Compound & Symmetry & Method & Remark & Energy of mixing from Ti2ZnSi and Ta2ZnSi in the Pmmm structure [meV/atom] \\
\hline
TaTiZnSi & Fmmm & MACE-MPA-0 (machine-learned potential) & doubtful: the cell and its end members may not have kept one structure & -19.54 \\